DFT results

crystal  symmetry  system  functional  minimum optical phonon frequency ω$_{min}$ at the Γ point (imaginary modes negative) [1/cm]
CdZnS$_2$  R3m, rhombohedral  (10$\bar{1}$0) in-plane biaxial strain of -1%  Stillinger-Weber (force field)  104.0
GaAlO$_3$  R3c, rhombohedral  -  PBE  179.1
In$_3$GaTeSe$_3$  P3m1, trigonal  pressurized to 2 GPa  PET-OMat-S+D3(BJ) (machine-learned potential)  19.92
OsAl$_2$  I4/mmm, tetragonal  +1.6% biaxial strain in (001), no Poisson relaxation  PBE  223.5